Calculations on BaIn$_2$Ir$_4$Sn$_4$ (I-42m) with HSE06 yield a theoretical largest energy gap near the Fermi level of 0.444 eV and a theoretical E$_{gap}$ (HOMO-LUMO) of 0.444 eV.
Calculations on a slab cut parallel to the (001) plane of Pt$_6$Ni$_2$Al (thickness ≈ 8 Å, indices referred to the ordered cell, Ir substituted for the outermost Pt) with LDA yield an electronic DOS in a window of about ±0.2 eV centered on the Fermi energy of 1.565 states/eV per atom and a maximum local spin moment of 0.000 μB.